elementary step Mo(NH2)F4* → MoF4* + NH2* on the Mo/N termination of β-Mo2N(001); harmonic transition-state theory on optB88-vdW//rev-vdW-DF2 (remark: the same calculation in rev-vdW-DF2 missed its lab check on barriers; the program warned about an electronic state); log10 kf(200 °C) in s⁻¹: 3.1; log10 kf(300 °C) in s⁻¹: 4.8; log10 kf(400 °C) in s⁻¹: 6.1; log10 of the site-normalized backward rate constant in s⁻¹ at unit coverages, 300 °C: 5.5
amorphous In-Ga-Zn oxide (In:Ga:Zn = 2:1:1), O atom (bonded to 2 In and 1 Ga; 2.81 Å from the defect) at interstitial H (charge +1; as a hydroxyl; nearest metals Ga at 2.5 Å, In at 2.6 Å, In at 2.6 Å, Zn at 2.8 Å and In at 2.9 Å); HSE06 on r2SCAN geometries (remark: such values missed their lab check; a learned potential made the glass; the sign means little, as η is near 1); ¹⁷O quadrupole coupling C_Q (eQV_zz/h): 3.40 MHz
shorted metal-ferroelectric-metal structure of Pca2_1 ZrO2(001) with Pt(111) as top and bottom electrodes, single-domain slab with 8 cation planes, fcc platinum strained to fit it, atomically abrupt interfaces, polarization measured from the cubic fluorite structure; TASK on r2SCAN+rVV10 geometries (remark: not checked against measurements; the electrode is strained by up to 5.3%; an electrode reconstructed); through-thickness electric field in the film (positive along P, negative against it): 0.6 MV/cm
β-Si3N4(0001) slab carrying 6.0 OH and 6.0 NH surface groups per nm², aniline adsorbed, slab cell with a surface area of 1.50 nm²; rev-vdW-DF2//r2SCAN+rVV10 (remark: not checked against measurements; the slab has a lower form); molecular adsorption energy (negative if bound): -0.70 eV
a Ga dangling bond (backed by three N) with added Cl near the interface of SiO2 on the polar faces of GaN, 0.7 Å into the GaN from interface 1, the Ga face, (0001), of GaN against SiO2; r2SCAN (remark: one site in one model; one charge is only metastable; a lower structure may be missing; the passivant also bonds to other atoms; the passivant doesn't stay bonded at the defect; the defect moves or rebonds away from this site; the same calculation in HSE06 missed its lab check); energy of the +2/+1 transition level relative to the valence-band edge of GaN: -0.49 eV; energy of the +2/0 transition level relative to the valence-band edge of GaN: -0.40 eV
gas-phase dissociation Zr(MeCp)2Me(OMe)⁻ → Zr(MeCp)2Me⁻ + OCH3; ωB97M-V//ωB97X-D3(BJ) (remark: not checked against measurements; a ground state's spin is unsure; the ion is at best metastable); dissociation energy D_0: 4.10 eV
reaction Zn(iPr-amd)(C2H5)* → Zn(C2H5)* + iPr-amd* on Cu(111), iPr-amd: N,N'-diisopropylacetamidinate; harmonic transition-state theory on RPBE//rev-vdW-DF2; log10 of the site-normalized backward rate constant in s⁻¹ at unit coverages, 300 °C: 6.7; log10 of the probability of reaction per surface impingement from the gas at 300 °C: -15.7
reaction AlH3(N(CH3)3)* → AlH3* + N(CH3)3* on Al-terminated θ-CuAl2(001) precovered with 1.1 acac per nm², 1.83 nm² cell, acac: acetylacetonate; harmonic transition-state theory on r2SCAN+rVV10//rev-vdW-DF2 (remark: the same calculation in rev-vdW-DF2 missed its lab check on clean surfaces' barriers; only an estimate, as no saddle converged; may be too fast, as any rise to the separated fragments isn't counted); log10 kf(200 °C) in s⁻¹: 2.1; log10 kf(300 °C) in s⁻¹: 4.1; log10 kf(400 °C) in s⁻¹: 5.5; decadic logarithm of the reactive sticking coefficient at 300 °C in the absence of blocking by the layer: 0.0
the Σ27 (115)[1-10] symmetric tilt grain boundary in L12 Al3Sc; PBEsol (remark: not checked against measurements); γGB: 0.914 J/m^2
alpha-gallium oxide, substitutional arsenic on the gallium site, neutral charge state; r2SCAN; minimum principal value of the onsite force-constant tensor Φii of the arsenic atom: 13.3 eV/Å²; intermediate principal on-site spring constant k_mid of arsenic: 14.2 eV/Å²; on-site spring constant k_max of arsenic in the direction of greatest stiffness: 14.2 eV/Å²
wurtzite CoO(0001) with 5.7 bridging OH per nm² (a model of cobalt's native oxide), reaction aniline → NHPh* + H* (by N-H scission), 1.40 nm² cell; rev-vdW-DF2//r2SCAN+rVV10 (remark: not checked against measurements; this method nearly closes the oxide's gap); adsorbed-product state energy with respect to the isolated reactants: -0.93 eV
bare Co(0001), reaction HfCl4 → HfCl3* + Cl* at a full inhibitor layer of (dimethylamino)trimethylsilane (bound by SiMe3(NMe2) → SiC5H14N* + ½ H2; 2.0 per nm²), less one molecule per cell,, 1.47 nm² cell, gas at 10 Pa; transition-state theory on r2SCAN+rVV10 (remark: not checked against measurements; from a constrained structure, not a true saddle; the product can fall back, so it assumes a further step that takes 1 s; with estimated vibrations); log10 of the site-normalised net rate (s⁻¹) at 150 °C, parallel reactions not considered: -0.9; log10 of the site-normalised net rate (s⁻¹) at 250 °C, parallel reactions not considered: -0.5; log10 of the site-normalised net rate (s⁻¹) at 350 °C, parallel reactions not considered: -0.2
dehydrated amorphous SiO2 surface exposing strained silicon atoms and bearing 1.4 free OH groups per square nanometer, surface O atom (bonded to 2 Si, and to Zr of the adsorbate; 1.4 Å below the adsorbate-free surface's top heavy atom) beside reacted Zr(NEtMe)4 (split into C9H24N3Zr (on O and Si) and C3H8N (on Si)), surface coverage 0.69 nm⁻²; r2SCAN+rVV10 (remark: one small patch, and a learned potential made the glass; the surface is metastable, as it has a lower form; other products may be lower); d_min(O–Si): 1.67 Å; max. O-Si bond distance: 1.72 Å; d(O–Zr_ads): 2.58 Å
gas-phase reaction CH3CH(CH3)CH2CH(CH3)CH3 → CH3CH(CH3)CH2CHCH3 + CH3; ωB97M-V//PBE0-D3(BJ) (remark: not checked against measurements); ΔHr(T = 298 K): 365.6 kJ/mol
InGaZnO4 in the amorphous phase, O atom (bonded to 1 Ga and 2 Zn; 3.66 Å from the defect) at interstitial H (charge -1; as a hydroxyl; nearest metals Ga at 2.2 Å, Zn at 2.3 Å, Ga at 2.7 Å, Ga at 2.7 Å and In at 3.0 Å); HSE06 on r2SCAN geometries (remark: such values missed their lab check; a learned potential made the glass; metals trap two of the electrons, and in HSE06 such forms are almost never as stable as charge +1); ¹⁷O quadrupole coupling C_Q (eQV_zz/h): -3.40 MHz
the fifth transition state in the aqueous cleavage of the Hf-N bond of Hf(NH2)3-NHHf(NH2)3 (a cluster model of a nitrogen-rich nitride of Hf) by H3PO4, 3 further explicit waters, etchant at 1 mol/L, a path on which the metal first binds the new group; at this point: Hf-N breaks; B3LYP-D4/C-PCM; d(Hf–N) for the bond to the leaving group: 3.520 Å; imaginary-mode frequency νi (magnitude): 58 1/cm
gas-phase dissociative electron attachment e⁻ + AlMe2(acac) → AlMe(acac)⁻ + CH3, acac: acetylacetonato; ωB97M-V//ωB97X-D3(BJ) (remark: not checked against measurements; a ground state's spin is unsure); thermochemical reaction threshold ΔE(0 K): 3.15 eV
gas-phase dissociative ionization e⁻ + IrMe(CO)4 → Ir(CO)4 + CH3⁺ + 2 e⁻; ωB97M-V//ωB97X-D3(BJ) (remark: not checked against measurements); thermochemical reaction threshold ΔE(0 K): 12.11 eV
alpha-Al2O3 (space group R-3c), Ge on Al's site next to interstitial H, charge -1, C3 symmetry, local vibrational mode: the 2nd highest of 2, a bend or wag of H across its bonds to Ge and Al, 2-fold degenerate; HSE06 at r2SCAN's lattice; harmonic vibrational frequency: 1177 1/cm
CoSi (cobalt monosilicide) (space group P2_13, #198), substitutional iron on the cobalt site; r2SCAN (remark: it's magnetic in only some functionals); Ω_rel (supercell size: 216 sites): 1.2 Å³; shortest defect–Si distance: 2.27 Å; net atomic charge of the Fe defect atom from Bader analysis: -0.32 e; local magnetic moment of the Fe defect atom, positive when parallel to the cell's total moment: 0.93 μB
a-TiO2(101) (a = anatase), initially bare, with 2.6 O per nm² each replaced by 2 F, A = 1.16 nm² per surface cell; r2SCAN+rVV10; mean Bader charge before modification of surface Ti bonded to 1 F of the added atoms: 2.33 e; mean net atomic charge (Bader) after modification, surface Ti with 1 added F neighbours: 2.38 e; initial mean bond distance to back-bonded O neighbours, intact bonds, for surface Ti that takes up 1 added F: 1.999 Å; average length of the unbroken Ti–O back bonds after surface modification, for surface Ti atoms with 1 added F attached: 1.938 Å
wurtzite aluminum nitride (space group P6_3mc, #186), carbon–vacancy complex (C_N–V_N), charge +3, spin 1/2, about Cs symmetry, nucleus: Al with 4 N at 1.88 to 1.92 Å, 4.82 Å from the atom with the most spin, mean of 2 alike; PBEsol on HSE06 geometries; ²⁷Al quadrupolar coupling constant: 2.43 MHz; N↑ − N↓ in the atom's Voronoi cell: 0.007 electrons
gaseous IrOCl4⁺, rearranged, cation of: tetrachlorooxoiridium; ωB97M-V//ωB97X-D3(BJ); multiplicity of the electronic ground state: 1
TiSi2 (titanium disilicide) (space group Fddd, #70), free-standing wire, 0.58 nm across and running along [100],, a < b < c setting, 9 atoms per wire unit cell, composition Ti3Si6; RPBE on rescaled r2SCAN geometries (remark: this method missed its lab check on elements' work functions; partly reconstructed from the ideal cut; counted from a Fermi level inside its gap); WF: 3.88 eV